According to PBEsol+DMFT, cubic Mn<sub>23</sub>B<sub>6</sub> (Fm-3m) (at p = 1.5 GPa) has a calculated band-gap energy of 0.00 eV. According to DFT-HSE06, alpha-niobium dioxide (strained +2.4% in shear between [001] and [110]) has a calculated band-gap energy of 1.46 eV. Measurements on unstrained NbO2 (I41/a) find a band gap of 0.88 eV. According to mBJ, rhombohedral NaLiTiTeO<sub>6</sub> (R3) has a calculated band-gap energy of 4.36 eV. At the SOGGA level, monoclinic C<sub>28</sub>H<sub>20</sub>N<sub>2</sub>O<sub>2</sub>S<sub>2</sub> (P2<sub>1</sub>/c) (at p = 1.5 GPa) shows a calculated band-gap energy of 1.10 eV.